1. cubic scandium(III) oxide (#206), Vac(O)–Vac(Sc), charge state -3, at the Sc site with 6 O neighbors at 2.12 Å: r2SCAN meta-GGA (remark: such values missed their lab check, which had only other elements) Sc 2p ΔBE (initial state, defective minus perfect crystal, 2-atom average at 2.5 Å from the defect center) -1.23 eV, defect-induced change in the 2p binding energy of one scandium atom 2.8 Å from the center of the defect (initial-state model, relative to the perfect crystal) -0.83 eV, defect-induced change in the 2p binding energy of one scandium atom 3.2 Å from the center of the defect (initial-state model, relative to the perfect crystal) -0.94 eV, defect-induced change in the 2p binding energy of one scandium atom 3.4 Å from the center of the defect (initial-state model, relative to the perfect crystal) -0.96 eV, Sc 2p ΔBE (initial state, defective minus perfect crystal, 2-atom average at 4.0 Å from the defect center) -0.96 eV